Simulation summary

GaSb, interstitial B atom by DD-RSH-CAM (remark: a lower state may be missing; the guest may have taken a host atom's site; this method missed its lab check) -> most positive stable charge state 1 e
cristobalite-like GeSe2 [I-42d], interstitial B atom by hybrid DFT (HSE06) (remark: a lower state may be missing; the guest may have taken a host atom's site; this method missed its lab check) -> most positive stable charge state 2 e
Si, Zr substitutional by r2SCAN with HSE06 band edges (remark: a charge may not be stable) -> most positive stable charge state 2 e
alpha-Al2O3, Al-site Ba by r2SCAN with HSE06 band edges (remark: a further charge may be stable; this method missed its lab check) -> most positive stable charge state 0.00 e, minimum stable charge q_min -1 e
Pb2ZrTiO6 [R3m], interstitial Zn atom by DD-RSH-CAM (remark: a lower state may be missing; a further charge may be stable; this method missed its lab check) -> most positive stable charge state 2 e, minimum stable charge q_min 0.00 e
α-SnO [P4/nmm], interstitial Ti atom by r2SCAN+rVV10 with HSE06 band edges (remark: a lower state may be missing; a charge may not be stable; a further charge may be stable; this method missed its lab check) -> most positive stable charge state 2 e
anatase TiO2, Ti-site Ca by hybrid DFT (HSE06) (remark: a further charge may be stable) -> most positive stable charge state 2 e, minimum stable charge q_min -2 e
wurtzite CdSe [P63mc], Sn on Cd's site by DD-RSH-CAM (remark: a further charge may be stable) -> most positive stable charge state 2 e, minimum stable charge q_min 0.00 e
hafnon (HfSiO4), Hf-site La by hybrid DFT (HSE06) (remark: a further charge may be stable; not checked against measurements) -> most positive stable charge state 0.00 e, minimum stable charge q_min -1 e
beta-SiC, Si-site Ca by r2SCAN with HSE06 band edges -> most positive stable charge state 1 e
GaAs, Ga-site Ba by hybrid DFT (HSE06) (remark: not checked against measurements) -> most positive stable charge state 1 e, minimum stable charge q_min -1 e
α-GeSe [Pnma], Se-site Sn by DD-RSH-CAM (remark: a further charge may be stable) -> most positive stable charge state 0.00 e, minimum stable charge q_min -2 e
ScAl7N8 [Cm], Al-site Zn, ordered alloy, Wyckoff position 2a, coordinated by 4 N at an average distance of 1.91 Å by r2SCAN with HSE06 band edges (remark: a further charge may be stable; this method missed its lab check) -> most positive stable charge state 0.00 e, minimum stable charge q_min -1 e
tungstenite (WS2) [P63/mmc], W-site Ir by DD-RSH-CAM -> most positive stable charge state 1 e, minimum stable charge q_min -1 e
MgAl2O4 spinel [Fd-3m], Mo on Mg's site by r2SCAN with HSE06 band edges -> most positive stable charge state 4 e
GaAl7N8 [Cm], Al-site Si, ordered compound, not a random alloy, Wyckoff site 4b, 4 × N at d_avg = 1.89 Å by r2SCAN with HSE06 band edges (remark: a further charge may be stable; this method missed its lab check) -> most positive stable charge state 1 e, minimum stable charge q_min 0.00 e
sinoite (Si2ON2), Si-site Y by DD-RSH-CAM (remark: this method missed its lab check) -> most positive stable charge state 3 e, minimum stable charge q_min -1 e
zinc-blende GeSi [F-43m], Ge-site Y by r2SCAN with HSE06 band edges (remark: this method missed its lab check) -> most positive stable charge state 1 e, minimum stable charge q_min -1 e
α-quartz GeO2 [P3121], O-site H by r2SCAN with HSE06 band edges (remark: a further charge may be stable; this method missed its lab check) -> most positive stable charge state 1 e, minimum stable charge q_min -1 e
ZnInGaO4 [R3m], Zn-site Ag by hybrid DFT (HSE06) (remark: a charge may not be stable; the carriers may be the host's own) -> most positive stable charge state 2 e
InAl7N8 [Cm], In-site Si, ordered phase of the alloy by r2SCAN with HSE06 band edges (remark: this method missed its lab check) -> most positive stable charge state 1 e, minimum stable charge q_min 0.00 e
monoclinic Ga2O3, Ga-site Be, at the 4i position with 4 O nearest neighbours at 1.85 Å on average by r2SCAN with HSE06 band edges (remark: a further charge may be stable; this method missed its lab check) -> most positive stable charge state 1 e, minimum stable charge q_min -1 e
Ge4Se3S [P-1], interstitial As atom, ordered phase of the alloy by DD-RSH-CAM (remark: a lower state may be missing; a charge may not be stable; a further charge may be stable; this method missed its lab check) -> most positive stable charge state 3 e
h-BN [P63/mmc], N-site O by hybrid DFT (HSE06) (remark: a further charge may be stable; this method missed its lab check) -> most positive stable charge state 1 e, minimum stable charge q_min -1 e
CuAu-ordered GaAlAs2 [P-4m2], Al-site Be, ordered phase of the alloy by r2SCAN with HSE06 band edges (remark: this method missed its lab check) -> most positive stable charge state 0.00 e, minimum stable charge q_min -1 e
alpha-TeO2 [P41212], interstitial F by hybrid DFT (HSE06) (remark: a lower state may be missing; this method missed its lab check) -> most positive stable charge state 1 e, minimum stable charge q_min -1 e
B-Nb2O5 [C2/c], interstitial B atom by hybrid DFT (HSE06) (remark: a lower state may be missing; a further charge may be stable; this method missed its lab check) -> most positive stable charge state 3 e, minimum stable charge q_min 0.00 e
greenockite (CdS), Cd-site Mg by DD-RSH-CAM (remark: a charge may not be stable; a further charge may be stable) -> most positive stable charge state 2 e, minimum stable charge q_min 0.00 e
InP, P-site Se by r2SCAN+rVV10 with HSE06 band edges (remark: this method missed its lab check) -> most positive stable charge state 1 e, minimum stable charge q_min 0.00 e
alpha-CaF2, Ca-site Na by hybrid DFT (HSE06) (remark: a lower state may be missing; a further charge may be stable; not checked against measurements) -> most positive stable charge state 1 e, minimum stable charge q_min -1 e
rhombohedral perovskite LaAlO3, interstitial H atom by r2SCAN with HSE06 band edges (remark: a lower state may be missing; a charge may not be stable; a further charge may be stable) -> most positive stable charge state 1 e, minimum stable charge q_min -1 e
zinc-blende AlP, Al-site Zn by hybrid DFT (HSE06) (remark: a further charge may be stable; not checked against measurements) -> most positive stable charge state 0.00 e, minimum stable charge q_min -1 e